Calculated properties

Crystal  Case  Theory  Remark  Result
(101) surface of α-cristobalite SiO2 with 4.9 NH2 groups per nm²  band of the symmetric N-H stretch of NH2 bonded to Hf and Si (one mode per cell) at the reacting site after the step N-H* + HfCl4 → N-HfCl3* + HCl, 1.6 nm² cell  HSE06-D3(BJ)  one of several forms of this termination; the product may have lower forms  average bond length for the stretching mode 1.021 Å
bare Si(100), with buckled dimers (p(2×2))  band of the Hf-N stretch of N bonded to two C and Hf (mixed with the rock of CH3 bonded to C; skeletal bend at N bonded to two C and Hf; 2 modes per cell) at the reacting site after the step Hf(NEtMe)4 → Hf(NEtMe)3* + NEtMe*, 1.2 nm² cell  r2SCAN+rVV10  the product may have lower forms  average bond length for the stretching mode 2.001 Å; bond-parallel Cartesian force constant k∥ between the two bonded atoms 19.6 eV/Å²; portion of the band attributable to the stated motion 30 %